ordered PtGe0.5Sn0.5 (Pmmn) by DFT (PBEsol) => density of states within about 0.2 eV of the Fermi energy 0.364 states/eV per atom, GH 49.17 GPa, Hill Young's modulus EH 133.5 GPa, polycrystalline Poisson's ratio ν (Hill average) 0.358, longitudinal wave velocity of the polycrystalline aggregate 4.118 km/s, aggregate shear-wave velocity VS 1.938 km/s
PtPS (P213), (110) slab, 8.2 Å thick film by r2SCAN meta-GGA => density of states within about 0.2 eV of the Fermi energy 0.241 states/eV per atom
Ti5Pt4Pd (P4/mmm), (110) slab, 5.9 Å thick film by HSE06 hybrid DFT => density of states within about 0.2 eV of the Fermi energy 0.742 states/eV per atom
HfNb2Si2 (P4/mbm), (100) slab, 10.2 Å thick film by r2SCAN meta-GGA => density of states within about 0.2 eV of the Fermi energy 0.701 states/eV per atom
HfPdCu (I4mm) by BLYP => density of states within about 0.2 eV of the Fermi energy 0.422 states/eV per atom, ⟨vF⟩ 4.889 10⁵ m/s
Mo2Rh2Pt5 (C2/m), (001) slab, 15.6 Å thick film by TASK => density of states within about 0.2 eV of the Fermi energy 0.999 states/eV per atom
Ba8Pt3Pd2 (C2/m), (110) slab, 15.3 Å thick film by DFT (PBEsol) => density of states within about 0.2 eV of the Fermi energy 0.528 states/eV per atom
NiAgF2 (R-3m), (11-20) slab, 7.3 Å thick film by DFT (PBEsol) (remark: doubtful) => density of states within about 0.2 eV of the Fermi energy 0.368 states/eV per atom, degree of spin polarisation around EF -72.97 %
La3V2N6 (I4/mmm), (101) surface, 11.4 Å film by HSE06 hybrid DFT => density of states within about 0.2 eV of the Fermi energy 0.148 states/eV per atom
Ti6C3N2 (C2/m), (110) surface, 13.0 Å film by HSE06 hybrid DFT => density of states within about 0.2 eV of the Fermi energy 0.309 states/eV per atom
Ti2CAs (R-3m), (11-20) slab, 9.5 Å thick film by r2SCAN+SOC => density of states within about 0.2 eV of the Fermi energy 0.471 states/eV per atom
Co4PdNi (P3m1), (11-20) slab, 7.6 Å thick film by r2SCAN meta-GGA => density of states within about 0.2 eV of the Fermi energy 0.795 states/eV per atom, degree of spin polarisation around EF -58.38 %, largest local magnetic moment (spin contribution) 2.176 μB